r²SCAN+D3 predicts that NbAsO₄ in No. 14 has an exfoliation energy of 32.2 meV/Å² and an exfoliation energy without the dispersion term of 16.5 meV/Å².
r²SCAN+U+rVV10 predicts that V₂O₅ in No. 12 has an exfoliation energy of 12.4 meV/Å² and an exfoliation energy without the dispersion term of 0.80 meV/Å².
r²SCAN+D4 gives 1T-PdTe₂ an exfoliation energy of 35.0 meV/Å² and an exfoliation energy without the dispersion term of 18.6 meV/Å².
rev-vdW-DF2 gives SrPb2SbAs in R3m an exfoliation energy of 28.0 meV/Å².
r²SCAN+U+rVV10 predicts that CoSeO₃·H₂O in No. 14 has an exfoliation energy of 16.1 meV/Å².
r²SCAN+rVV10 gives HfVTe₄ in No. 10 an exfoliation energy of 22.2 meV/Å² and an exfoliation energy without the dispersion term of 5.6 meV/Å².
r²SCAN+rVV10 gives Ni₁₂GaTe₂₀Cl₃ in No. 164 an exfoliation energy of 8.0 meV/Å².
r²SCAN+D4 gives schmitterite (UTeO5) in Pbcm an exfoliation energy of 40.8 meV/Å² and an exfoliation energy without the dispersion term of 26.4 meV/Å².